We ran PET-MAD-S 1.6 (machine-learned potential) on In4GaPSb4 (R3m) and found that its C44 is 20.51 GPa, its ν<sub>VRH</sub> is 0.290, its empirical-model Hv is 3.438 GPa, its polycrystalline longitudinal sound velocity is 3.754 km/s, its transverse wave speed c<sub>T</sub> in a polycrystalline solid is 2.041 km/s and its Debye temperature Θ<sub>D</sub> from the average sound velocity is 213.9 K.